monoclinic NiIn<sub>4</sub>C<sub>2</sub> in P2<sub>1</sub>, no. 4 by r2SCAN meta-GGA -> volume per atom 27 Å³ per atom
monoclinic Hf<sub>3</sub>Te<sub>5</sub> in C2/m, no. 12 by r2SCAN+rVV10 -> calculated density 8.43 g/cc, ΔE vs. competing phases 22 meV per atom, cohesion energy 4.99 eV per atom, density of states at the Fermi energy 0.46 per eV per atom
In2Hf2(Se2)(P2Se6)Se4 in P-1 by r2SCAN+rVV10 -> enthalpy of formation -0.7 eV per atom
rhombohedral NaBa<sub>4</sub>YIr<sub>2</sub>O<sub>12</sub> in R-3m, no. 166 by r2SCAN meta-GGA (remark: the magnetic order is undecided) -> magnetic moment 0.0 Bohr magnetons per atom